HSE06 + SOC run on Bi2TiO5 (Pnma, no. 62), holes finished: thermoelectric power (TEP) at 900 K with doping of 1e+18 per cubic centimetre = 777 μV K⁻¹, thermoelectric power (TEP) at 900 K with doping of 1e+19 per cubic centimetre = 579 μV K⁻¹, thermoelectric power (TEP) at 900 K with doping of 1e+20 per cubic centimetre = 381 μV K⁻¹, thermoelectric power (TEP) at 900 K with doping of 1e+21 per cubic centimetre = 191 μV K⁻¹
r²SCAN + SOC run on La2SiO5 (lanthanum oxyorthosilicate) (C2/c, no. 15), holes (remark: The holes are so heavy that they may hop rather than move in bands, which the calculation assumes) finished: thermoelectric power (TEP) at 900 K with doping of 1e+18 per cubic centimetre = 832 μV K⁻¹, thermoelectric power (TEP) at 900 K with doping of 1e+19 per cubic centimetre = 634 μV K⁻¹, thermoelectric power (TEP) at 900 K with doping of 1e+20 per cubic centimetre = 435 μV K⁻¹, thermoelectric power (TEP) at 900 K with doping of 1e+21 per cubic centimetre = 239 μV K⁻¹
r²SCAN + SOC run on BeAs2 (P21/c, no. 14), n-type carriers (remark: The undoped crystal's own electrons and holes change the coefficient by 10 μV/K or more up to 10¹⁸ per cm³ at 900 K, and the second set's often at heavier doping and lower temperature too. Those values hang on the gap, and on giving electrons and holes the same relaxation time. r2SCAN usually makes a gap too narrow. HSE06 gives these bands a gap of 1.40 eV) finished: thermoelectric power (TEP) at 900 K with doping of 1e+18 per cubic centimetre = -546 μV K⁻¹, thermoelectric power (TEP) at 900 K with doping of 1e+19 per cubic centimetre = -477 μV K⁻¹, thermoelectric power (TEP) at 900 K with doping of 1e+20 per cubic centimetre = -282 μV K⁻¹, thermoelectric power (TEP) at 900 K with doping of 1e+21 per cubic centimetre = -98 μV K⁻¹
r²SCAN + SOC run on Ba5Hf4S13 (I4/mmm, no. 139), n-type carriers (remark: The undoped crystal's own electrons and holes change the coefficient by 10 μV/K or more up to 10¹⁸ per cm³ at 900 K, and the second set's often at heavier doping and lower temperature too. Those values hang on the gap, and on giving electrons and holes the same relaxation time. r2SCAN usually makes a gap too narrow. HSE06 gives these bands a gap of 1.37 eV) finished: thermoelectric power (TEP) at 900 K with doping of 1e+18 per cubic centimetre = -468 μV K⁻¹, thermoelectric power (TEP) at 900 K with doping of 1e+19 per cubic centimetre = -336 μV K⁻¹, thermoelectric power (TEP) at 900 K with doping of 1e+20 per cubic centimetre = -153 μV K⁻¹